Calculated properties

r²SCAN+rVV10 predicts that the (111) surface of yttrium disulfide (YS2) (P4/nmm) has a WF of 4.82 eV.
r2SCAN predicts that the MgPdSn (01-18) surface (R-3m) has a WF of 4.24 eV.
r2SCAN predicts that the HfBeGa2 (101) surface (P4/mmm) has a WF of 4.12 eV.
r2SCAN gives the Hf2NbAl (010) surface (Cmcm) a WF of 4.56 eV.
r²SCAN+rVV10 predicts that the ScZr3Te4 (10-10) surface (P-3m1) has a WF of 3.73 eV.
r2SCAN gives the fluorite-type copper dialuminide (210) surface a WF of 4.30 eV.
r2SCAN gives the Re4Al3 (001) surface (I4/mmm) a WF of 3.95 eV.
r2SCAN predicts that the (0001) surface of Zr3Ta2Ge3 (P63/mcm) has a WF of 3.60 eV.
r2SCAN gives the (01-18) surface of MnNi4Ga2Al (R-3m) a WF of 4.75 eV.
r²SCAN+rVV10 predicts that the (10-10) surface of Sc3PbBiTe (P63mc) has a WF of 4.12 eV.
r2SCAN predicts that the Mo3C2 (11-23) surface (R-3c) has a WF of 4.62 eV.
r2SCAN gives the LiLaMg2 (010) surface (Cmcm) a WF of 2.88 eV.
r2SCAN predicts that the Mg2InGa4 (301) surface (I4/mmm) has a WF of 4.04 eV.
r²SCAN+rVV10 predicts that the (101) surface of IrTeSe (Pnma) has a WF of 5.16 eV.
r2SCAN predicts that the Fe2Pd (011) surface (Immm) has a WF of 4.16 eV.
r2SCAN gives the CaPt2Al2 (112) surface (I4/mmm) a WF of 4.05 eV.
r2SCAN gives the (011) surface of NiAlSi (Cmce) (no spin) a WF of 4.64 eV.
r2SCAN predicts that the SrLa4Pb2GeBi (31-1) surface (C2/m) has a WF of 3.21 eV.
r2SCAN predicts that the LiGa2Al (201) surface (P4/mmm) has a WF of 3.81 eV.
r2SCAN predicts that the (10-1) surface of BaSc3Te6 (C2/m) has a WF of 5.40 eV.
r2SCAN predicts that the Pd3Pt2In3 (110) surface (Cmmm) has a WF of 4.53 eV.
r2SCAN predicts that the HfZrAl5Si (001) surface (Pmma) has a WF of 4.22 eV.
r2SCAN predicts that the Zr3S2 (10-15) surface (P63/mmc) has a WF of 3.46 eV.
r2SCAN predicts that the (40-3) surface of Zr8Re (C2/m) has a WF of 3.93 eV.